Computed values

r2SCAN run on Si (elemental silicon) (Fd-3m), interstitial Na in the core of the full 60° dislocation, Burgers vector 1/2⟨110⟩, line along ⟨110⟩, glide plane (111), core structure: glide set, with a 5/7 ring and its core atoms paired along the line, one defect per 15.4 Å of line finished: shortest interatomic distance to Na at the core in charge state +1 = 2.81 Å, q_Löwdin(Na) at the dislocation core, defect charge q = +1 = 0.77 e, separation between the most favourable binding site and the centre of the dislocation core in charge state +1 = 0.9 Å, percentage excess in Voronoi volume, in the pristine core, at its preferred site in charge state +1 = 6.6 %